DFT results

At the r²SCAN+U level, ULi2F6 [P-31m] shows a mean electron effective mass of 46.00 m_e.